* rubidium sodium niobium oxide RbNaNb₂O₆ (Pm): DFT-r2SCAN (remark: doubtful: the cell's symmetry or starting geometry may have kept it from a lower structure) effective mass of electrons 0.45 m0
* Cd4Br3Cl5 (Pm): MS1 effective mass of electrons 0.36 m0
* potassium copper sulfide KCuS (P6̄m2): DFT-r2SCAN effective mass of electrons 0.19 m0
* Ba₂Br₃ClH₂ (Pm): N12 (remark: doubtful) effective mass of electrons 0.60 m0
* scandium gold oxide ScAuO₂ (R3̄m): BEEF-vdW effective mass of electrons 0.62 m0
* Br₅Cs₂MoO (I4mm): mTASK (remark: doubtful) effective mass of electrons 2.94 m0
* indium gallium aluminum antimonide In₂GaAlSb₄ (Amm2): r²SCAN+D3(BJ)-ATM effective mass of electrons 0.03 m0
* BiNb₄O₁₆Sb₃ (P1): DFT-PBEsol (remark: doubtful: the cell isn't fully relaxed) effective mass of electrons 1.39 m0
* Cs₃La₃STe₅ (Cm): TM (remark: doubtful) effective mass of electrons 0.65 m0
* lutetium gallium telluride LuGaTe₃ (Cmc2₁): r²SCAN+rVV10 effective mass of electrons 0.26 m0
* lutetium scandium nitride LuSc₃N₄ (P6̄m2): DFT-r2SCAN effective mass of electrons 0.37 m0
* Au₂Se₃Si (Cmc2₁): rVV10 (remark: doubtful: it relaxed to a cell whose proportions differ from the given one's by over 8%) effective mass of electrons 0.34 m0
* zinc lead sulfide ZnPb₃S₄ (C2/m): DFT-PBEsol (remark: doubtful) effective mass of electrons 0.22 m0
* Se₄Te₃Y₄ (C2/m): DFT-PBEsol (remark: doubtful) effective mass of electrons 0.46 m0
* HgPb₄S₂Se₃ (R3m): DFT-r2SCAN effective mass of electrons 0.17 m0
* titanium rhodium arsenide TiRhAs (F4̄3m): DFT (LDA) effective mass of electrons 0.58 m0
* AsO₅Ta (P4/nmm): DFT (LDA) effective mass of electrons 0.80 m0
* Ca2CdWO6 (R3): DFT-PBEsol effective mass of electrons 1.13 m0
* Pb3SSe2 (P-3m1): DFT-HSE06 (remark: doubtful) effective mass of electrons 0.15 m0
* SSeTe₂W₂ (Pm): GLLB-SC effective mass of electrons 0.65 m0
* cadmium mercury zinc selenide Cd₃HgZn₂Se₆ (P1): DFT-r2SCAN effective mass of electrons 0.08 m0
* strontium calcium gold antimonide SrCaAuSb (F4̄3m): r²SCAN+rVV10 effective mass of electrons 0.16 m0
* AuPS₂ (Pm): r²SCAN+D3(BJ) effective mass of electrons 0.35 m0
* Sc2TeSeH2 (P-6m2): DFT-r2SCAN effective mass of electrons 0.30 m0
* LiMgTlO3 (Imm2): rSCAN effective mass of electrons 0.26 m0
* cesium rubidium lithium fluoride CsRb₂LiF₄ (Imm2): DFT-PBEsol effective mass of electrons 0.49 m0
* rubidium actinium lanthanum selenide Rb₂AcLaSe₄ (P2/m): DFT-r2SCAN (remark: doubtful) effective mass of electrons 0.62 m0
* ZnAg2SiTe4 (I-42m): EV93 effective mass of electrons 0.10 m0
* AgCaO₄P (I4̄): DFT-r2SCAN effective mass of electrons 0.57 m0
* O₈PSr₃V (R3m): DFT-r2SCAN (remark: doubtful) effective mass of electrons 5.87 m0
* BiInO2S (P4mm): DFT-HSE06 effective mass of electrons 0.34 m0
* zinc hafnium oxide Zn₂HfO₄ (Imma): TASK effective mass of electrons 0.37 m0